Simulation summary

Formula; Space group; Case; Theory; Remark; Result
SnGaLaSrO6; P21, monoclinic; wavelength: 248, thickness: 2000, diameter: 50, bias: 3, gap: HSE06, bands: semilocal, shift: 0.2; HSE06, with r2SCAN's spin-orbit correction and a shift set by hand; with an input set by hand; theoretical band gap in the photodiode 4.59 eV
Ti2Tl2O5; C2/m, monoclinic; temperature: 300; Boltzmann equation in the hybrid HSE06; -; mean width of the phonons, as a share of their frequency, in HSE06 at 300 K 14.0 %
Os5Zr4Sc; C2/m, monoclinic; (30-1) facet; r2SCAN; -; surface energy 2.68 J/m²
BiSbPo; P3m1, trigonal; -; r2SCAN+rVV10; -; "shear modulus 22 GPa; Young's modulus 55 GPa"
La2SrSi6ON10; P4bm, tetragonal; -; r2SCAN; -; bulk modulus 148 GPa
Au2Pd7Y3; P2/m, monoclinic; -; r2SCAN+rVV10; -; volume 17.3 Å³ per atom
SiP; P63/mmc; -; TASK; -; theoretical excess of the least direct gap over the band gap in TASK 1.43 eV
Li2PdAu; P4/mmm; -; r2SCAN; -; "shear modulus 30 GPa; Young's modulus 80 GPa"